trigonal ZrS2 [P-3m1], 1T polytype, shear on the (0001) plane along [1-100], all other stress components relaxed by r2SCAN+rVV10 (remark: the indices depend on the axes' setting, which may be turned 180° about c from the usual one) => minimum Zr–S distance at maximum stress among atoms that are neighbors in the unstrained crystal 2.57 angstrom, longest Zr-S distance at maximum stress among pairs that are neighbours in the undeformed lattice 2.57 angstrom